First-principles data

Within PET-MAD-S 1.6 (machine-learned potential), ordered W0.8Mo0.2N (P-6m2) is found to have an E_f of -0.2 eV per atom. Within MACE-MPA-0 (machine-learned potential), WGeC2 (P3m1) is found to have an E_f of 0.4 eV per atom. ordered Nb0.5Ta0.5C (P4/mmm) was studied in LDA (remark: doubtful: it includes the strain energy of another functional's geometry), where its E_f equals -0.7 eV per atom. MoNb2HfN4 (P2/m) was studied in WC, where its E_f equals -1.3 eV per atom. Mo3Ta3C4 (P3m1) was studied in LDA (remark: doubtful: it includes the strain energy of another functional's geometry), where its E_f equals -0.3 eV per atom. Within PBEsol, YbSiCO (P3m1) is found to have an E_f of -0.3 eV per atom. Within LDA, GeSi4C4Sn (Imm2) is found to have an E_f of 0.1 eV per atom. Within PBE, InS (indium(II) sulfide) (Fm-3m) is found to have an E_f of -0.4 eV per atom. Experiment gives InS (Pnnm) a formation enthalpy of -0.6939 eV/atom (298 K).